DFT results

ωB97M-V//ωB97X-D3(BJ) run on gas-phase dissociation GeH2(NMe2)⁻ → GeH2 + NMe2⁻ (remark: not checked against measurements) finished: reaction energy for dissociation at 0 K = 3.09 eV
r2SCAN+rVV10 with HSE06 band edges run on zincblende GaSb [F-43m], As at the Sb position, chemical potentials referenced to the elemental phases (remark: an unsure finite-size correction; not checked against measurements) finished: ΔHf (EF = E_VBM + Eg/2) = -0.27 eV, ground-state defect charge for EF − EV = Eg/2 = 0.00 e
r2SCAN on HSE06 geometries run on monoclinic HfO2, C interstitial defect, charge +3, spin 1/2, about C1 symmetry, nucleus: O with 4 Hf at 2.10 to 2.26 Å, 3.01 Å from the atom with the most spin (remark: this charge is never the stable one; in a test radical the isotropic part was over 25% off the all-electron value) finished: isotropic part of the ¹⁷O hyperfine tensor = -6.04 MHz, electron–nuclear dipolar coupling constant T for ¹⁷O (A∥ = A_iso + 2T) = -2.99 MHz
HSE06 on r2SCAN geometries run on amorphous In-Ga oxide (In:Ga = 3:1), O atom (bonded to 1 In and 2 Ga at 1.84 to 2.22 Å), defect-free, quenched sample 4 (remark: such values missed their lab check; a learned potential made the glass) finished: C_Q (e²qQ/h) of ¹⁷O = 5.59 MHz
r2SCAN+rVV10 run on benzotriazole adsorbed on bare Cu2O(111), adsorbed as the whole molecule, 0.81 per square nanometre finished: shortest N-Cu bond length between adsorbate and surface = 1.85 angstrom, d_min(H···O) for N-H···O hydrogen bonds donated by the adsorbate = 1.68 angstrom, largest change in nitrogen-hydrogen bond length on adsorption = 0.042 angstrom, largest change in carbon-nitrogen bond length on adsorption = -0.011 angstrom, largest change in d(N–N) from the free to the adsorbed molecule = 0.010 angstrom
optB86b-vdW on r2SCAN geometries run on Al3Sc intermetallic [Pm-3m], Li at the Al position (remark: not checked against measurements) finished: solution energy of Li relative to bulk Li and bulk Al = 0.25 eV
r2SCAN+rVV10 run on ZrCp(NMe2)3 adsorbed on β-Si3N4(0001) with 6.0 OH and 6.0 NH per nm², adsorbed as the whole molecule, 0.67 per square nanometre (remark: not checked against measurements; the surface is metastable, as it has a lower form; at best metastable, as a reacted form is lower in r2SCAN+rVV10) finished: adsorbate binding energy Eb (more negative = stronger binding) = -0.75 eV
DFT (PBEsol) run on Pca2_1 Hf0.5Zr0.5O2:Sn with 6.25% Sn on the cation sublattice and 3.12% uncompensated O vacancies on the O sublattice, 0 GPa, Hf15Zr15Sn2O62 quasirandom supercell, single configuration, single domain, 1-axis on the long axis, 3-axis on the polarization vector as defined from cubic fluorite (remark: not checked against measurements) finished: elastic modulus C44 = 78 GPa, elastic modulus C55 = 80 GPa, elastic modulus C66 = 104 GPa